Calculated properties

NbV3Re4 intermetallic (#139) by r²SCAN -> net magnetization 0.00 μB per atom
radium hafnium nitride Ra2Hf6N9 (#2) by r²SCAN -> bulk modulus B 132 GPa
Cu3PS4 (Pmn21), interstitial H by r2SCAN+rVV10, against HSE06's band edges -> donor level below the CBM 1.26 eV, acceptor charge transition level referenced to the VBM 0.97 eV, depth ΔE of the deepest defect level from the closer of E_c and E_v 0.97 eV
Cs4HfIn4SiP8 (#23) by HSE -> calculated minimum vertical gap between the valence and conduction bands 2.44 eV
ScCoNi intermetallic (#74), H_i by r²SCAN -> interstitial hydrogen binding energy 0.01 eV, volume occupied by a single inserted H atom 3.4 Å3, Δμ_tot of the cell upon incorporation of a single H atom 0.51 Bohr magnetons, decrease in total magnetic moment on adding one H atom -0.51 Bohr magnetons
MgSi2C2 (#166) by r²SCAN -> net magnetization 0.00 μB per atom
B-type Sc2O3 (C2/m) by HSE -> formation enthalpy -3.66 eV/atom; vs experimental value: Sc2O3 (Ia-3): formation enthalpy = -1908 kJ/mol
manganese iridium telluride MnIrTe (#216) by r²SCAN -> V/N 19.4 A^3/atom
tungsten technetium arsenide W5TcAs12 (#1) by r²SCAN -> bulk modulus B 157 GPa
PdS2O7 (#63) by G0W0 from r2SCAN -> minimum direct gap from r²SCAN-based G₀W₀ 3.13 eV, r2SCAN-based G0W0 direct–fundamental gap difference 0.02 eV
SrIn2S4 (Fddd), Cd on In's site by the study of a defect (r2SCAN+rVV10, against HSE06's band edges, with one trapped carrier's self-interaction removed) -> formation energy of the defect with the Fermi level at mid-gap, under growth conditions that favour it 0.47 eV
Sr2ThSi4O12 (#125) by GGA-PBEsol -> V/N 13.7 A^3/atom